Computed values

At the DFT-r2SCAN level, substitutional carbon on the silicon site in the vicinity of the polar-face 4H-SiC/SiO<sub>2</sub> interface (5.8 Å into 4H-SiC from interface 1 (Si face, (0001), 4H-SiC/SiO<sub>2</sub>), site bonded to 4 C) (remark: one site in one model; one charge is only metastable; the same calculation in HSE06 missed its lab check) shows a thermodynamic charge-state transition energy (+1/0) measured from the valence band top of 4H-SiC of -0.37 eV.